* NaTa(AsO<sub>4</sub>)<sub>2</sub> [C2/m]: DFT (r2SCAN) electron effective mass 1.00 electron masses
* Rb2CaMnCl6 [Fm-3m]: r²SCAN+U+rVV10 electron effective mass 4.30 electron masses
* Ag<sub>3</sub>SbSe<sub>4</sub> [I-42m]: HSE06 + SOC electron effective mass 0.09 electron masses
* Sr4Al6O12Te [I-43m]: DFT (r2SCAN) electron effective mass 0.39 electron masses
* C<sub>15</sub>H<sub>10</sub>ClFO [P-1]: r²SCAN+rVV10 electron effective mass 7.80 electron masses
* AuZrF<sub>6</sub> [P-1]: r²SCAN+rVV10 electron effective mass 32.00 electron masses
* Tl<sub>2</sub>BaCr<sub>2</sub>O<sub>8</sub> [R-3m]: DFT (r2SCAN) electron effective mass 7.30 electron masses
* CrV<sub>2</sub>O<sub>4</sub> [I4<sub>1</sub>/a]: r²SCAN+U electron effective mass 4.50 electron masses
* Ba<sub>3</sub>ZrS<sub>5</sub> [I4/mcm]: r²SCAN+rVV10 electron effective mass 1.30 electron masses
* CdSn<sub>2</sub>S<sub>2</sub>Br<sub>2</sub> [C2/m]: r²SCAN+rVV10 electron effective mass 0.50 electron masses
* Rb2TbYS4 [P2/m]: r²SCAN+rVV10 electron effective mass 0.56 electron masses
* LiSb<sub>2</sub>F<sub>7</sub> [Pnma]: r²SCAN+rVV10 electron effective mass 0.73 electron masses